r2SCAN+D3(BJ) gives a neutral Ga vacancy (site 5 of 5) in In3Ga5Se6S2 (space group P3m1) (48-atom cell) a calculated widest gap near the Fermi level of 0.301 eV and a calculated gap between filled and empty levels of 0.000 eV. r2SCAN meta-GGA predicts that the (0001) surface plane of CuFeO3 (space group R-3, No. 148) (film thickness 4.5 Å) (remark: not the ground state) has a largest spin moment on one atom of 2.032 μB. DFT-LDA predicts that a zinc-for-silver substitution (Zn_Ag) in Ag2CdS2Se2Sn (space group Fmm2, No. 42) (Zn doping level: 12.5%) has a calculated widest gap near the Fermi level of 0.311 eV and a calculated gap between filled and empty levels of 0.000 eV. r2SCAN+SOC predicts that the (311) surface plane of W (space group Pm-3n, No. 223) (film thickness 5.9 Å) has a density of states within about 0.2 eV of the Fermi level of 0.825 states/eV per atom. DFT (PBEsol) predicts that a neutral Pd-on-Au antisite (8-fold site) in SrPdAu4 (space group P-6m2) (36-atom cell, from the pure elements) has a formation energy of -0.12 eV. r2SCAN+rVV10 gives the (11-20) surface of BaScIrO6 (space group P312) (8.0 Å film) a surface energy of 0.87 J/m². PET-OMat-S (machine-learned potential) predicts that a tellurium-for-selenium substitution (Te_Se) in Se4Tl3V (space group I-43m, No. 217) (1 of 16 replaced) has a substitution energy of 0.50 eV. HSE06 hybrid DFT predicts that HgMg2Se3 (space group Cc, No. 9) has a volume of 27.3 Å³ per atom. WC predicts that Zn substituting for In (next to 3 As and 1 P) in In2Ga3P2As3 (space group Cm) (1 in 6) (remark: doubtful: it includes the strain energy of another functional's geometry) has a substitution energy of 0.09 eV. rMS-RPBEl gives Al4Cu2IrNi (space group Cmm2, No. 35) a density of states within about 0.4 eV of the Fermi level of 0.280 states/eV per atom. HSE06+D3(BJ) predicts that neutral antisite sulfur on the selenium sublattice (S_Se) (site 7 of 7) in SSe7Sn2Ti2 (space group P3m1, No. 156) (supercell of 36 atoms) has a calculated widest gap near the Fermi level of 0.559 eV and a calculated gap between filled and empty levels of 0.559 eV. DFT (PBEsol) predicts that a hafnium-for-zirconium substitution (Hf_Zr) in N5Ti2VZr2 (space group R-3m, No. 166) (1 of 8 replaced) (remark: doubtful: the cells may differ in a second way, such as a distortion that only some of them made, so their differences needn't come from the stated change) has a substitution energy of -0.03 eV.